Calculated properties

| Formula | Space group | Functional | Result |
|---|---|---|---|
| CsSrVI6 | C2 | r2SCAN+U+rVV10 | nearest neighbours (V–I) 2.79 Å; nearest neighbours (Sr–I) 3.25 Å; nearest neighbours (Cs–I) 3.74 Å |
| YNb2Ru3 | P4/mmm | DFT-r2SCAN | nearest neighbours (Nb–Ru) 2.64 Å; nearest neighbours (Y–Ru) 3.09 Å |
| Ag2Pd(NO2)4 | P21/c | DFT-r2SCAN | nearest neighbours (N–O) 1.22 Å; nearest neighbours (Pd–N) 2.03 Å; nearest neighbours (Ag–O) 2.34 Å |
| Na4PuMo4O16 | I41/a | r2SCAN+U | nearest neighbours (Mo–O) 1.73 Å; nearest neighbours (Pu–O) 2.34 Å; nearest neighbours (Na–O) 2.35 Å |